Computed values

[perturbation theory (r2SCAN)] KZn4P3 [R-3m]: electronic permittivity, as AMSET was given it = 9.1